Crystal & Space group & Method & Density [g/cm³] & Mean distance to the nearest neighbour [Å] & Lattice constant a [Å] & Lattice constant b [Å] & Lattice constant c [Å] & Mean distance from the Zr site to its 6 nearest neighbours [Å] \\
\hline
BaCaZr$_{2}$O$_{6}$ & Imm2 & PBE & 5.298 & 2.191 & 5.917 & 8.238 & 5.862 & 2.120 \\